Calculated properties

[HSE06] NaBaRhH6 [F-43m]: calculated min. direct gap = 4.37 eV, calculated Eg^SOC = 4.32 eV, calculated spin-orbit-corrected direct band-gap energy = 4.34 eV
[HSE06] ZrAgCsS3 [P2_1/m]: calculated min. direct gap = 1.77 eV, calculated Eg^SOC = 1.66 eV
[HSE06] CeTl2Sb2S6 [C2/m]: calculated min. direct gap = 1.61 eV, calculated Eg^SOC = 1.40 eV, calculated spin-orbit-corrected direct band-gap energy = 1.46 eV
[HSE06] NpSc3S6 [P2_1/m]: calculated min. direct gap = 0.89 eV
[HSE06] Ag2TbGdS4 [Cmm2] (remark: 4f levels left out): calculated min. direct gap = 2.23 eV
[GW (G₀W₀@r2SCAN)] SiTe [Cmc21]: calculated min. direct gap = 1.35 eV, Z_VBM = 0.76, CBM quasiparticle weight Z = 0.77, calculated Eg^SOC = 1.13 eV, calculated spin-orbit-corrected direct band-gap energy = 1.32 eV [lab value: SiTe (amorphous): optical gap 1.24 eV (mobility edge to mobility edge transition, pump-probe reflectivity)]
[HSE06] UCe2Cs2S6 [C2/m]: calculated min. direct gap = 2.67 eV
[HSE06] Am2PoO2 [I4/mmm]: calculated min. direct gap = 0.66 eV
[r2SCAN+rVV10] Rb2Tm2NpS6 [C2/m] (remark: 4f levels left out): calculated min. direct gap = 1.54 eV
[HSE06] copper aluminate [Cm]: calculated min. direct gap = 0.55 eV
[HSE06] C6H21BN3P [Cc]: calculated min. direct gap = 6.22 eV, calculated Eg^SOC = 6.17 eV
[HSE06] Pb3Cr2P4O16 [P2_1/c]: calculated min. direct gap = 4.75 eV, calculated Eg^SOC = 4.69 eV